Calculated properties

crystal	symmetry	case	method	remark	principal ¹⁷⁷Hf hyperfine value (smallest in size) [MHz]	principal ¹⁷⁷Hf hyperfine value (middle in size) [MHz]	principal ¹⁷⁷Hf hyperfine value (largest in size) [MHz]
hafnium oxide	Pca2₁, no. 29	defect pair of substitutional magnesium on the hafnium site and an oxygen vacancy (MgHf–VO), charge -1, spin 1/2, on the O site with 3 Hf at a mean 2.10 Å, about C1 symmetry, nucleus: Hf with 6 O at 2.01 to 2.23 Å, 3.56 Å from the atom with the most spin	hybrid DFT (HSE06)	hardly checked against measurements for such a metal; the electron may be partly the host's own; the orbital term is left out, and may be large; the isotropic part lacks core polarization	88.8	91.8	122